First-principles data

amorphous SiO2 with 4.1 OH/nm², band of the Si-O stretch of OH bonded to Si (mixed with the motion of the slab's own bonds; the lower in wavenumber of 2 such; one mode per cell) at the reacting site before the step O-H* + Si2Cl6 → O-Si(SiCl3)Cl2* + HCl (SiCl3 = trichlorosilyl), 1.5 nm² supercell; r²SCAN+rVV10 (remark: one small patch, and a learned potential made the glass; less sure, as it couples to atoms that were held); contribution of the assigned motion to the band: 60 %